DFT results

* TaW3S4Se4 (space group Pmm2), neutral Se-on-S antisite (next to 1 Ta and 2 W), 24-atom cell: GFN1-xTB (tight binding) DOS within ~0.4 eV of E_F 0.355 states/eV per atom
* Ga6P5Sb (space group Cm), neutral Ga-on-P antisite (site 3 of 3), 36-atom cell, from the pure elements: HSE06 hybrid DFT (remark: doubtful: it includes the strain energy of another functional's geometry) formation enthalpy 1.89 eV